First-principles data

Nd<sub>5</sub>As<sub>2</sub>O<sub>10</sub>Cl in C2/m; r2SCAN shifted to the HSE06 gap (remark: 4f levels left out); direct optical absorption onset E<sub>onset</sub> at 1 μm⁻¹ 4.58 eV; calculated absorption onset relative to the band gap 0.11 eV; direct optical absorption onset E<sub>onset</sub> at 10 μm⁻¹ 4.93 eV; absorption coefficient at 589 nm from direct transitions 0.00 per μm; theoretical maximum power conversion efficiency of a 0.5 μm thick solar cell from direct absorption 0.0 %
MnReF<sub>6</sub> in R-3; r2SCAN+U shifted to the HSE06 gap; direct optical absorption onset E<sub>onset</sub> at 1 μm⁻¹ 4.82 eV; calculated absorption onset relative to the band gap 0.72 eV; direct optical absorption onset E<sub>onset</sub> at 10 μm⁻¹ 4.87 eV; absorption coefficient at 589 nm from direct transitions 0.00 per μm; theoretical maximum power conversion efficiency of a 0.5 μm thick solar cell from direct absorption 0.0 %
RbLiMnSe<sub>2</sub> in I-4m2; r2SCAN+rVV10 shifted to the HSE06 gap; direct optical absorption onset E<sub>onset</sub> at 1 μm⁻¹ 3.49 eV; calculated absorption onset relative to the band gap 0.35 eV; direct optical absorption onset E<sub>onset</sub> at 10 μm⁻¹ 3.80 eV; absorption coefficient at 589 nm from direct transitions 0.00 per μm; theoretical maximum power conversion efficiency of a 0.5 μm thick solar cell from direct absorption 1.1 %
Cs<sub>2</sub>Li<sub>2</sub>TiO<sub>4</sub> in P-1; r2SCAN shifted to the HSE06 gap; direct optical absorption onset E<sub>onset</sub> at 1 μm⁻¹ 5.92 eV; calculated absorption onset relative to the band gap 0.34 eV; direct optical absorption onset E<sub>onset</sub> at 10 μm⁻¹ 6.29 eV; absorption coefficient at 589 nm from direct transitions 0.00 per μm; theoretical maximum power conversion efficiency of a 0.5 μm thick solar cell from direct absorption 0.0 %